CCN* → CN* + C* on Al-terminated Al₃Ta(110)
functional: harmonic transition-state theory on optB88-vdW//rev-vdW-DF2
remark: the same calculation in rev-vdW-DF2 missed its lab check on barriers; the saddle has no imaginary mode on a rigid slab; the barrier may be too low, as DFT didn't follow the whole path
log10 of the forward rate constant in s⁻¹ (200 °C): -8.6
log10 of the forward rate constant in s⁻¹ (300 °C): -4.9
log10 of the forward rate constant in s⁻¹ (400 °C): -2.3
log10 of the backward rate constant in s⁻¹ (300 °C, per site at unit coverages): 5.9

reaction CH3CH(CH3)NC(CH3)(O)NCH(CH3)CH3* → iPr-amd* + O* on Co(0001), iPr-amd: N,N'-diisopropylacetamidinate
functional: harmonic transition-state theory on RPBE//rev-vdW-DF2
log10 of the forward rate constant in s⁻¹ (200 °C): 12.7
log10 of the forward rate constant in s⁻¹ (300 °C): 12.8
log10 of the forward rate constant in s⁻¹ (400 °C): 13.0
log10 of the backward rate constant in s⁻¹ (300 °C, per site at unit coverages): -2.5

reaction Ru(Me-amd)2* → Ru(Me-amd)* + Me-amd* on Ru(10-11), Me-amd: N,N'-dimethylacetamidinate
functional: harmonic transition-state theory on optB88-vdW//rev-vdW-DF2
remark: the same calculation in rev-vdW-DF2 missed its lab check on barriers; a much lower path may exist; DFT didn't follow the whole path
log10 of the forward rate constant in s⁻¹ (200 °C): -1.7
log10 of the forward rate constant in s⁻¹ (300 °C): 1.2
log10 of the forward rate constant in s⁻¹ (400 °C): 3.3
log10 of the backward rate constant in s⁻¹ (300 °C, per site at unit coverages): 0.1

PtSi(011) surface reaction cyclo[CH₂CH₂CH₂CH₂CH₂CH₂CHCH]* → cyclo[CH₂CH₂CH₂CHCH₂CH₂CHCH]* + H* (silicon termination, unit cell with b < a < c)
functional: harmonic transition-state theory on optB88-vdW//rev-vdW-DF2
remark: the same calculation in rev-vdW-DF2 missed its lab check on barriers
log10 of the forward rate constant in s⁻¹ (200 °C): -10.3
log10 of the forward rate constant in s⁻¹ (300 °C): -6.3
log10 of the forward rate constant in s⁻¹ (400 °C): -3.4
log10 of the backward rate constant in s⁻¹ (300 °C, per site at unit coverages): -8.0
log10 of the reaction probability per collision from the gas (300 °C): -8.7